Simulation summary

## Y4RhNi (001) surface (C2/c), film 10.1 angstroms in thickness
r²SCAN+rVV10 results
work function: 3.0 eV

## CrRh2 (I4/mmm)
DFT (r2SCAN) results
N(E) within ~0.2 eV of EF: 0.912 states/eV per atom
avg. Fermi velocity vF: 4.739 10⁵ m/s

## WMo3S2Te6 (Pm), neutral Mo vacancy (site 1 of 3), 24 atoms per supercell
rVV10 results
N(E) within ~0.4 eV of EF: 0.467 states/eV per atom

## Ta2Mo2CN3 (P3m1), neutral Mo vacancy (next to 6 N), 32-atom cell, from the pure elements
MS2 results
remark: doubtful: it includes the strain energy of another functional's geometry
E_form: 1.8 eV

## ordered Mg0.8Zn0.2Y (110) surface (P4/mmm), film 10.3 angstroms in thickness
DFT (r2SCAN) results
work function: 3.6 eV

## In4AlP4Sb (100) surface (I-4m2), film 8.4 angstroms in thickness
DFT (r2SCAN) results
remark: doubtful: it includes the strain energy of another functional's geometry
surface formation energy: 0.6 J/m2

## CdHgZn2Te3Se (Pm)
hybrid DFT (HSE06) results
remark: doubtful: it includes the strain energy of another functional's geometry
alloy formation enthalpy from the Pm parent compounds CdHgZn2Te4 and CdHgZn2Se4: -2.654 meV/atom

## Fe13Ge3 (Pm-3m), Zn replacing Ge, site fraction 1/6
DFT (r2SCAN) results
N(E) within ~0.4 eV of EF: 0.607 states/eV per atom
degree of spin polarisation around EF: -42.85 %
total spin moment per cell: 67.17 μB
maximum spin magnetic moment on a single atom: 2.857 μB

## Y3NiTe (P21/m)
HSE12s results
V/N: 26 Å3/atom

## Hf3PdNiAuAl3 (P3), neutral H interstitial, 27 atoms per supercell
DFT (r2SCAN) results
N(E) within ~0.4 eV of EF: 0.438 states/eV per atom

## GaAl2Te3 (C2/m), Si replacing Al (next to 1 Al and 3 Te), site fraction 1/12
HSE06+D3(BJ) results
remark: doubtful: it includes the strain energy of another functional's geometry
energy of substitution: 2.1 eV

## geikielite (magnesium metatitanate)
hybrid DFT (HSE06) results
calculated energy gap: 5.3 eV
measured: band gap 3.7 eV (geikielite)

## ZrHgS2 (C2/c)
MACE-MPA-0 (machine-learned potential) results
remark: doubtful
bulk elastic modulus: 28 GPa

## InAl4P2As3 (010) surface (Cm), film 4.0 angstroms in thickness
hybrid DFT (HSE06) results
VBM depth below vacuum: 6.2 eV

## HfMn2P2 (100) surface (I4/mmm), film 3.8 angstroms in thickness
DFT (r2SCAN) results
N(E) within ~0.2 eV of EF: 0.605 states/eV per atom
degree of spin polarisation around EF: -14.50 %
maximum spin magnetic moment on a single atom: 3.635 μB

## Zr4CoPd (P4/mcc)
optPBE-vdW results
remark: doubtful: it includes the strain energy of another functional's geometry
E_f: -0.4 eV/atom

## ordered ZnSe0.25Te0.75 (P-43m), As replacing Se, site fraction 1/4
PET-OMAD-S (machine-learned potential) results
energy of substitution: 1.4 eV

## SrLa2SnO6 (P21/c)
r²SCAN+D3(BJ) results
average electron effective mass: 0.52 m0

## CaPtSiGe2 (I4mm), Cd replacing Ca, site fraction 1/5
DFT-LDA results
N(E) within ~0.4 eV of EF: 0.339 states/eV per atom

## Ca3TlN (Pm-3m)
optB88-vdW results
N(E) within ~0.4 eV of EF: 0.700 states/eV per atom

## PtNi2Cu3 (11-20) surface (P-6m2), film 6.4 angstroms in thickness
DFT (r2SCAN) results
average distance from each atom to its closest neighbor: 2.425 Å
slab thickness between the outermost nuclei: 5.450 Å
minimum nearest-neighbour distance: 2.292 Å

## Ti2InN MAX phase, Ta replacing Ti, site fraction 1/16
hybrid DFT (HSE06) results
remark: doubtful: the cell isn't fully relaxed
N(E) within ~0.4 eV of EF: 0.341 states/eV per atom

## YSi2 (P6/mmm)
optB88-vdW results
N(E) within ~0.4 eV of EF: 0.523 states/eV per atom

## Co4Ni3 (Immm)
EAM (force field) results
bulk elastic modulus: 240 GPa

## BaInP, (100) slab, film thickness ~8 Å, plane indexed on the ordered lattice
WC results
remark: doubtful
N(E) within ~0.2 eV of EF: 0.343 states/eV per atom

## Co4Pt3 (100) surface (I4/mmm), film 5.3 angstroms in thickness
DFT (PBEsol) results
remark: doubtful: the cells may differ in a second way, such as a distortion that only some of them made, so their differences needn't come from the stated change
work function: 5.1 eV

## GdPtSi (I41md), (110) surface, 4.3 Å film
PBEsol+SOC results
work function: 3.5 eV

## Sn2Zr3Se8 (C2/m)
DFT (PBEsol) results
remark: doubtful: the gap is so narrow that the bands may be inverted
hole effective mass mh* harmonically averaged over directions: 0.337 m0

## FrCrSe2 (11-20) surface (R-3m), film 7.7 angstroms in thickness
DFT (PBEsol) results
electron affinity (EA): 2.8 eV

## CoGeTe (Pbca), neutral Co vacancy, 24-atom cell, μi = μi(pure element)
hybrid DFT (HSE06) results
remark: doubtful: it includes the strain energy of another functional's geometry
E_form: 2.0 eV

## Ti2InGa (P4/mmm), neutral In vacancy, 32-atom cell, from the pure elements
MACE-MPA-0 (machine-learned potential) results
E_form: 1.5 eV

## Ca5Mg (P-6m2), (11-20) surface, 5.7 Å film
AM05 results
work function: 1.5 eV